DFT results

Calculations on one HCl molecule in hydrogenated amorphous silicon carbide (a-SiC:H, 42 at.% H, Si$_{40}$C$_{44}$H$_{60}$ cell) with transition-state theory on r2SCAN+rVV10 (remark: not checked against measurements; the glass is a bond-switching model; for the intact gas, which may also react with the glass; uncertain by an order of magnitude or more; a real film may be far more permeable; in some cells a lower path may be missing, or the gas reacts beyond the saddle) yield a common logarithm of the infinite-dilution permeability in mol m⁻¹ s⁻¹ Pa⁻¹ at T = 25 °C (median of 5 supercells) of -52.9, a common logarithm of the infinite-dilution permeability in mol m⁻¹ s⁻¹ Pa⁻¹ at T = 200 °C (median of 5 supercells) of -39.2 and a common logarithm of the infinite-dilution permeability in mol m⁻¹ s⁻¹ Pa⁻¹ at T = 400 °C (median of 5 supercells) of -32.2.
With transition-state theory on r2SCAN+rVV10, we obtain for one N2 molecule in a-SiOCN (11 at.% H, Si$_{40}$O$_{40}$N$_{18}$C$_{10}$H$_{14}$ supercell) (at one cell's bottleneck, in a ring of 11 Si, 2 C, 2 N and 7 O atoms, centred 2.24 Å from the nearest atom of the undisturbed glass, closest contact N to H 2.41 Å) (remark: not checked against measurements; the glass is a bond-switching model; for the intact gas, which may also react with the glass; uncertain by an order of magnitude or more; a real film may be far more permeable) a log_10 of the 25 °C dilute-gas permeability through that cell, expressed in mol s⁻¹ m⁻¹ Pa⁻¹ of -18.4, a log_10 of the 200 °C dilute-gas permeability through that cell, expressed in mol s⁻¹ m⁻¹ Pa⁻¹ of -17.1 and a log_10 of the 400 °C dilute-gas permeability through that cell, expressed in mol s⁻¹ m⁻¹ Pa⁻¹ of -16.3.
Calculations on one H2O molecule in fluorosilicate glass (SiOF) with 7% F (modelled as Si36F8O68) (at one cell's bottleneck, in a ring of 7 Si and 7 O atoms, centred 2.08 Å from the nearest atom of the undisturbed glass, closest contact H to O 2.17 Å) with transition-state theory on r2SCAN+rVV10 (remark: not checked against measurements; the glass is a bond-switching model; may hold only below about 10^4 Pa; one of the path's saddles is unconfirmed, so the barrier may be too low; uncertain by an order of magnitude or more; a real film may be far more permeable) yield a log_10 of the 25 °C dilute-gas permeability through that cell, expressed in mol s⁻¹ m⁻¹ Pa⁻¹ of -16.5.
With transition-state theory on r2SCAN+rVV10, we obtain for one Kr atom in a-C:H with 36 at.% H (modeled as C$_{96}$H$_{54}$) (remark: not checked against measurements; the glass is a bond-switching model; uncertain by an order of magnitude or more; a real film may be far more permeable) a common logarithm of the infinite-dilution permeability in mol m⁻¹ s⁻¹ Pa⁻¹ at T = 25 °C (median of 5 supercells) of -62.8, a common logarithm of the infinite-dilution permeability in mol m⁻¹ s⁻¹ Pa⁻¹ at T = 200 °C (median of 5 supercells) of -44.8 and a common logarithm of the infinite-dilution permeability in mol m⁻¹ s⁻¹ Pa⁻¹ at T = 400 °C (median of 5 supercells) of -35.7.
Calculations on one triplet O2 molecule in amorphous organosilicate dielectric (SiCOH) with a CH$_{2}$ bridge fraction of 0.25 (model composition Si$_{32}$C$_{16}$O$_{48}$H$_{32}$) (diffusion bottleneck in a single cell, Si7O7 ring, centred 2.43 Å from the closest atom of the pristine glass, closest O···O contact 2.67 Å) with transition-state theory on r2SCAN+rVV10 (remark: not checked against measurements; the glass is a bond-switching model; the search can miss sites where the gas takes an electron or reacts; uncertain by an order of magnitude or more; a real film may be far more permeable) yield a log_10 of the 25 °C dilute-gas permeability through that cell, expressed in mol s⁻¹ m⁻¹ Pa⁻¹ of -19.4, a log_10 of the 200 °C dilute-gas permeability through that cell, expressed in mol s⁻¹ m⁻¹ Pa⁻¹ of -17.8 and a log_10 of the 400 °C dilute-gas permeability through that cell, expressed in mol s⁻¹ m⁻¹ Pa⁻¹ of -17.0.
With transition-state theory on r2SCAN+rVV10, we obtain for one H2O molecule in a-SiO_x with x = 1.75 (simulation cell: Si$_{40}$O$_{70}$) (at the migration bottleneck of one glass model, inside a ring with 8 Si and 7 O members, centred 2.43 Å from the nearest atom before gas insertion, tightest contact 1.85 Å from guest H to host O) (remark: not checked against measurements; the glass is a bond-switching model; may hold only below about 10^3 Pa; uncertain by an order of magnitude or more; a real film may be far more permeable) a log_10 of the 25 °C dilute-gas permeability through that cell, expressed in mol s⁻¹ m⁻¹ Pa⁻¹ of -15.7.
With transition-state theory on r2SCAN+rVV10, we obtain for one Ne atom in amorphous HfSiO4 (remark: not checked against measurements; a learned potential made the glass; uncertain by an order of magnitude or more; a real film may be far more permeable; in some cells the top is approximate, as no saddle converged) a common logarithm of the infinite-dilution permeability in mol m⁻¹ s⁻¹ Pa⁻¹ at T = 25 °C (median of 5 supercells) of -27.0, a common logarithm of the infinite-dilution permeability in mol m⁻¹ s⁻¹ Pa⁻¹ at T = 200 °C (median of 5 supercells) of -22.2, a common logarithm of the infinite-dilution permeability in mol m⁻¹ s⁻¹ Pa⁻¹ at T = 400 °C (median of 5 supercells) of -19.7 and a common logarithm of the infinite-dilution permeability in mol m⁻¹ s⁻¹ Pa⁻¹ at T = 900 °C (median of 5 supercells) of -17.2.
Calculations on one NH3 molecule in p-OSG (SiCOH) with 2 CH3 per 3 Si (cell composition Si$_{27}$C$_{18}$O$_{45}$H$_{54}$) with transition-state theory on PBE0-D3(BJ) on r2SCAN+rVV10 geometries (remark: not checked against measurements; the glass is a bond-switching model; uncertain by an order of magnitude or more; a real film may be far more permeable; in some cells what the saddle joins is unconfirmed, or one of the path's saddles is unconfirmed, so the barrier may be too low, or a lower path may be missing, or the top is approximate, as no saddle converged) yield a common logarithm of the infinite-dilution permeability in mol m⁻¹ s⁻¹ Pa⁻¹ at T = 25 °C (median of 5 supercells) of -11.1, a common logarithm of the infinite-dilution permeability in mol m⁻¹ s⁻¹ Pa⁻¹ at T = 200 °C (median of 5 supercells) of -12.1 and a common logarithm of the infinite-dilution permeability in mol m⁻¹ s⁻¹ Pa⁻¹ at T = 400 °C (median of 5 supercells) of -12.5.
Calculations on one CO2 molecule in borophosphosilicate glass (Si$_{28}$B$_{6}$P$_{4}$O$_{75}$, B:P:Si = 3:2:14) (at one cell's bottleneck, in a ring of 5 Si, 1 B, 1 P and 7 O atoms, centred 2.19 Å from the nearest atom of the undisturbed glass, closest contact O to B 2.41 Å) with transition-state theory on r2SCAN+rVV10 (remark: not checked against measurements; the glass is a bond-switching model; may hold only below about 10^4 Pa; uncertain by an order of magnitude or more; a real film may be far more permeable) yield a log_10 of the 25 °C dilute-gas permeability through that cell, expressed in mol s⁻¹ m⁻¹ Pa⁻¹ of -24.0.
Calculations on one Kr atom in a-SiO$_{2}$ with transition-state theory on rev-vdW-DF2 on r2SCAN+rVV10 geometries (remark: not checked against measurements; a learned potential made the glass; may hold only below about 10^5 Pa; uncertain by an order of magnitude or more) yield a common logarithm of the infinite-dilution permeability in mol m⁻¹ s⁻¹ Pa⁻¹ at T = 25 °C (median of 5 supercells) of -44.0.
Calculations on one NH3 molecule in a-Si$_{4}$O$_{5}$N$_{2}$ (one amorphous cell, at its Si7N3O4 ring bottleneck, nearest atom 2.03 Å from the center in the gas-free matrix, minimum penetrant–matrix distance H–O 1.94 Å) with transition-state theory on r2SCAN+rVV10 (remark: not checked against measurements; a learned potential made the glass; may hold only below about 10^-3 Pa; a lower path may be missing; uncertain by an order of magnitude or more; a real film may be far more permeable) yield a log_10 of the 25 °C dilute-gas permeability through that cell, expressed in mol s⁻¹ m⁻¹ Pa⁻¹ of -42.6.
With transition-state theory on r2SCAN+rVV10, we obtain for one H2O molecule in amorphous silicon oxycarbide with 9% C and no H (modelled as Si42C10O64) (remark: not checked against measurements; the glass is a bond-switching model; may hold only below about 10^1 Pa; for the intact gas, which may also react with the glass; uncertain by an order of magnitude or more; a real film may be far more permeable; in some cells the gas only turns or shifts at the saddle, or the top is approximate, as no saddle converged) a common logarithm of the infinite-dilution permeability in mol m⁻¹ s⁻¹ Pa⁻¹ at T = 25 °C (median of 5 supercells) of -16.5.
With transition-state theory on PBE0-D3(BJ) on r2SCAN+rVV10 geometries, we obtain for one He atom in amorphous Si2N2O (remark: not checked against measurements; a learned potential made the glass; uncertain by an order of magnitude or more; a real film may be far more permeable) a common logarithm of the infinite-dilution permeability in mol m⁻¹ s⁻¹ Pa⁻¹ at T = 25 °C (median of 5 supercells) of -29.0, a common logarithm of the infinite-dilution permeability in mol m⁻¹ s⁻¹ Pa⁻¹ at T = 200 °C (median of 5 supercells) of -23.3, a common logarithm of the infinite-dilution permeability in mol m⁻¹ s⁻¹ Pa⁻¹ at T = 400 °C (median of 5 supercells) of -20.4 and a common logarithm of the infinite-dilution permeability in mol m⁻¹ s⁻¹ Pa⁻¹ at T = 900 °C (median of 5 supercells) of -17.4.
With transition-state theory on r2SCAN on r2SCAN+rVV10 geometries, we obtain for one NO molecule in hydrogenated amorphous silicon carbon nitride (SiCN:H) with 21 at.% H (model composition Si$_{46}$N$_{32}$C$_{26}$H$_{28}$) (remark: not checked against measurements; the glass is a bond-switching model; the search can miss sites where the gas takes an electron or reacts; for the intact gas, which may also react with the glass; may be too low, as a cell with no path isn't counted; uncertain by an order of magnitude or more; a real film may be far more permeable; in some cells the gas reacts beyond the saddle) a common logarithm of the infinite-dilution permeability in mol m⁻¹ s⁻¹ Pa⁻¹ at T = 25 °C (median of 3 supercells) of -36.5, a common logarithm of the infinite-dilution permeability in mol m⁻¹ s⁻¹ Pa⁻¹ at T = 200 °C (median of 3 supercells) of -28.8 and a common logarithm of the infinite-dilution permeability in mol m⁻¹ s⁻¹ Pa⁻¹ at T = 400 °C (median of 3 supercells) of -24.9.
With transition-state theory on r2SCAN+rVV10, we obtain for one HF molecule in amorphous SiO$_{2}$ containing one OH for every six silicon atoms (simulated as Si$_{36}$O$_{75}$H$_{6}$) (remark: not checked against measurements; the glass is a bond-switching model; uncertain by an order of magnitude or more; a real film may be far more permeable; in some cells a lower path may be missing) a common logarithm of the infinite-dilution permeability in mol m⁻¹ s⁻¹ Pa⁻¹ at T = 200 °C (median of 5 supercells) of -15.3 and a common logarithm of the infinite-dilution permeability in mol m⁻¹ s⁻¹ Pa⁻¹ at T = 400 °C (median of 5 supercells) of -15.3.
Calculations on one CH4 molecule in P-doped silica glass (PSG, atomic P/Si = 1/8, Si$_{32}$P$_{4}$O$_{74}$ supercell) (at the bottleneck of one simulation cell, centered 2.08 Å from the nearest atom of the unperturbed glass, shortest guest–host contact H···O 2.08 Å) with transition-state theory on r2SCAN+rVV10 (remark: not checked against measurements; the glass is a bond-switching model; uncertain by an order of magnitude or more; a real film may be far more permeable) yield a log_10 of the 25 °C dilute-gas permeability through that cell, expressed in mol s⁻¹ m⁻¹ Pa⁻¹ of -36.4, a log_10 of the 200 °C dilute-gas permeability through that cell, expressed in mol s⁻¹ m⁻¹ Pa⁻¹ of -28.5, a log_10 of the 400 °C dilute-gas permeability through that cell, expressed in mol s⁻¹ m⁻¹ Pa⁻¹ of -24.5 and a log_10 of the 900 °C dilute-gas permeability through that cell, expressed in mol s⁻¹ m⁻¹ Pa⁻¹ of -20.3.
With transition-state theory on r2SCAN+rVV10, we obtain for one Ne atom in amorphous SiBCN with 8% H (modelled as Si28B24N54C8H10) (at one cell's bottleneck, in a ring of 3 Si, 4 B, 1 C and 6 N atoms, centred 1.41 Å from the nearest atom of the undisturbed glass, closest contact Ne to H 1.88 Å) (remark: not checked against measurements; the glass is a bond-switching model; uncertain by an order of magnitude or more; a real film may be far more permeable) a log_10 of the 25 °C dilute-gas permeability through that cell, expressed in mol s⁻¹ m⁻¹ Pa⁻¹ of -27.3, a log_10 of the 200 °C dilute-gas permeability through that cell, expressed in mol s⁻¹ m⁻¹ Pa⁻¹ of -22.3 and a log_10 of the 400 °C dilute-gas permeability through that cell, expressed in mol s⁻¹ m⁻¹ Pa⁻¹ of -19.8.
With transition-state theory on r2SCAN on r2SCAN+rVV10 geometries, we obtain for one He atom in carbon-doped oxide (SiCOH) with one CH3 per Si (amorphous Si$_{22}$C$_{22}$O$_{33}$H$_{66}$ model) (remark: not checked against measurements; the glass is a bond-switching model; uncertain by an order of magnitude or more; a real film may be far more permeable; in some cells the top is approximate, as no saddle converged) a common logarithm of the infinite-dilution permeability in mol m⁻¹ s⁻¹ Pa⁻¹ at T = 25 °C (median of 5 supercells) of -17.2, a common logarithm of the infinite-dilution permeability in mol m⁻¹ s⁻¹ Pa⁻¹ at T = 200 °C (median of 5 supercells) of -15.6 and a common logarithm of the infinite-dilution permeability in mol m⁻¹ s⁻¹ Pa⁻¹ at T = 400 °C (median of 5 supercells) of -14.8.
Calculations on one Cl2 molecule in organosilicate glass (SiCOH) with CH3/Si = 1/3 (Si$_{30}$C$_{10}$O$_{55}$H$_{30}$ model) (at the migration bottleneck of one glass model, inside a ring with 9 Si and 9 O members, centred 2.11 Å from the nearest atom before gas insertion, tightest contact 2.58 Å from guest Cl to host O) with transition-state theory on r2SCAN+rVV10 (remark: not checked against measurements; the glass is a bond-switching model; may hold only below about 10^4 Pa; a lower path may be missing; uncertain by an order of magnitude or more; a real film may be far more permeable) yield a log_10 of the 25 °C dilute-gas permeability through that cell, expressed in mol s⁻¹ m⁻¹ Pa⁻¹ of -30.9.
With transition-state theory on r2SCAN on r2SCAN+rVV10 geometries, we obtain for one Ne atom in hydrogenated amorphous Si network (H$_{12}$Si$_{108}$) in which 10% of the atoms are H (remark: not checked against measurements; a learned potential made the glass; uncertain by an order of magnitude or more; a real film may be far more permeable; in some cells the top is approximate, as no saddle converged) a common logarithm of the infinite-dilution permeability in mol m⁻¹ s⁻¹ Pa⁻¹ at T = 25 °C (median of 5 supercells) of -52.0, a common logarithm of the infinite-dilution permeability in mol m⁻¹ s⁻¹ Pa⁻¹ at T = 200 °C (median of 5 supercells) of -38.0 and a common logarithm of the infinite-dilution permeability in mol m⁻¹ s⁻¹ Pa⁻¹ at T = 400 °C (median of 5 supercells) of -30.9.